DFT results

With rev-vdW-DF2//r2SCAN+rVV10, we obtain for HCHO adsorbed on α-cristobalite SiO2(101) with a mixed termination of 2.4 trimethylsiloxy and 2.4 OH nm⁻² (coverage 0.61 per nm², intact) (remark: not checked against measurements; distant slab atoms move, so it may depend on the cell's size; one of several forms of this termination; at best metastable, as a reacted form is lower in r2SCAN+rVV10) an energy of adsorption, negative when adsorption is favorable of -0.54 eV. With r2SCAN+rVV10, we obtain for AlMe2Cl adsorbed on fluorinated anatase TiO2(101), with 5.2 terminal F and 5.2 bridging F per nm² (coverage 0.86 per nm², intact) (remark: not checked against measurements; counts from the monomer, though the vapour can be largely dimers; a bond of the surface opens) an energy of adsorption, negative when adsorption is favorable of -0.86 eV. Calculations on Pt(PF3)4-adsorbed hydroxylated α-Al2O3 (0001) surface, 15.3 bridging OH groups/nm² (coverage 0.73 per nm², intact) with HSE06-D3//r2SCAN+rVV10 (remark: not checked against measurements) yield an energy of adsorption, negative when adsorption is favorable of -0.88 eV. With r2SCAN+rVV10//rev-vdW-DF2, we obtain for N2/C54-TiSi2(111) (Si-terminated) (remark: the same calculation in rev-vdW-DF2 missed its lab check) an Ead (negative = bound) of -0.34 eV and a formation energy referenced to gas-phase NH3 and H2 of 1.65 eV.